DFT results

Compound, Symmetry, Case, Functional, Remark, Barrier for holes from CdTe by HSE06 at the most stable face [eV]
orthorhombic TbFeO3 (terbium orthoferrite), "Pnma, no. 62", (100) surface, "band alignment (HSE06, as a correction to r2SCAN+U+rVV10)", about 0.7 eV less on a face of like energy; 4f levels left out, 1.13